| compound | symmetry | system | theory | remark | result |
|---|---|---|---|---|---|
| tetragonal B$_{5}$N$_{4}$P | I$\bar{4}$ | - | GFN1-xTB (tight binding) | - | hole mass (harmonic mean over directions) 0.814 m_e; shear modulus (Hill average) 267.5 GPa; Young's modulus (Hill average) 622.9 GPa; elastic constant C11 630.4 GPa; elastic constant C12 124.3 GPa |
| tetragonal CaSrSF$_{2}$ | I4mm | (1,1) superlattice | r²SCAN | doubtful | hole mass (harmonic mean over directions) 1.028 m_e |
| Ac2NSeI | C2/m | - | GGA-PBEsol | - | hole mass (harmonic mean over directions) 1.560 m_e |
| trigonal AgYS$_{2}$ | P$\bar{3}$m1 | - | r²SCAN | - | hole mass (harmonic mean over directions) 0.441 m_e |
| tetragonal RbNaMg₂Sb₂ | P4mm | - | SG4 | doubtful | hole mass (harmonic mean over directions) 0.477 m_e |
| orthorhombic ScSrPO | Pmc2$_{1}$ | - | GGA-PBEsol | - | hole mass (harmonic mean over directions) 0.494 m_e |
| rhombohedral Au$_{3}$Rb$_{2}$CsP$_{2}$ | R$\bar{3}$m | - | r²SCAN | - | hole mass (harmonic mean over directions) 0.666 m_e |
| orthorhombic Ga$_{2}$SrS$_{2}$Se$_{2}$ | Cccm | - | GGA-PBEsol | - | hole mass (harmonic mean over directions) 0.733 m_e; shear modulus (Hill average) 22.23 GPa; Young's modulus (Hill average) 55.40 GPa; Poisson's ratio (Hill average) 0.246; longitudinal speed of sound in a polycrystal 3.904 km/s |
| orthorhombic GeGa$_{2}$O$_{4}$ | Ama2 | - | LDA | doubtful | hole mass (harmonic mean over directions) 1.874 m_e |
| tetragonal PbNa$_{2}$GeS$_{4}$ | I$\bar{4}$2m | - | r²SCAN | - | hole mass (harmonic mean over directions) 1.000 m_e; highest zone-centre vibration of the computed cell 380.3 cm⁻¹ |
| monoclinic scandium tantalate | P2$_{1}$/c | - | LDA | - | hole mass (harmonic mean over directions) 2.588 m_e |
| orthorhombic Pb$_{2}$CdSSe$_{2}$ | Cmc2$_{1}$ | - | r²SCAN | doubtful: two programs disagree under PBEsol | hole mass (harmonic mean over directions) 0.339 m_e |
| CsNa2SbS4 | I-42m | - | GGA-PBEsol | - | hole mass (harmonic mean over directions) 4.890 m_e; shear modulus (Hill average) 9.07 GPa; Young's modulus (Hill average) 23.80 GPa; elastic constant C11 44.18 GPa; elastic constant C12 19.69 GPa; elastic constant C13 12.51 GPa |
| monoclinic Mg$_{6}$SSe$_{5}$ | C2/m | - | r²SCAN | - | hole mass (harmonic mean over directions) 0.425 m_e |
| Ba3Mg3Sb2AsH3 | R3 | - | GGA-PBEsol | - | hole mass (harmonic mean over directions) 0.435 m_e; shear modulus (Hill average) 26.25 GPa; Young's modulus (Hill average) 63.71 GPa; elastic constant C11 94.92 GPa; elastic constant C12 33.51 GPa |
| monoclinic PbLiCl$_{3}$ | Pm | - | optB86b-vdW | - | hole mass (harmonic mean over directions) 2.373 m_e |
| rhombohedral Mg$_{2}$BaP$_{2}$O$_{8}$ | R$\bar{3}$ | - | GGA-PBEsol | - | hole mass (harmonic mean over directions) 2.064 m_e; shear modulus (Hill average) 52.02 GPa; Young's modulus (Hill average) 126.1 GPa; elastic constant C11 206.6 GPa; elastic constant C12 64.20 GPa |
| trigonal Sn$_{2}$SrTe$_{3}$ | P$\bar{3}$m1 | - | BLYP | - | hole mass (harmonic mean over directions) 0.202 m_e |
| In2Al5P7 | R3m | - | r2SCAN+D4 | - | hole mass (harmonic mean over directions) 0.423 m_e |
| CuAgSi2N2O2 | Pm | - | GGA-PBEsol | - | hole mass (harmonic mean over directions) 0.642 m_e |
| monoclinic AlGa$_{3}$AsSb$_{2}$P | Pm | - | AM05 | doubtful | hole mass (harmonic mean over directions) 0.271 m_e |
| rhombohedral AlCsSbH | R3m | - | GGA-PBEsol | doubtful | hole mass (harmonic mean over directions) 0.274 m_e |
| trigonal Sc$_{2}$GeSb$_{2}$Te$_{7}$ | P$\bar{3}$m1 | - | r2SCAN+rVV10 | - | hole mass (harmonic mean over directions) 0.517 m_e |
| tetragonal Zn$_{3}$TeN$_{4}$ | I$\bar{4}$2m | - | HLE17 | - | hole mass (harmonic mean over directions) 0.371 m_e |